Computed values

Compound	System	Functional	Remark	Relative enthalpy at 298 K (vs. separated reactants) [kJ/mol]
reactant complex of the gas-phase ligand exchange Ru(EtCp)2 + AlH3 → RuH(EtCp) + AlH2(EtCp)	singlet	PBE0-D3(BJ)//ωB97X-D3(BJ)	not checked against measurements	-45.9
reactant complex of the gas-phase ligand exchange Ni(CH2CHCH2)Cp + Zn(C2H5)2 → Ni(C2H5)Cp + Zn(CH2CHCH2)(C2H5)	singlet	ωB97M-V//ωB97X-D3(BJ)	not checked against measurements	-23.8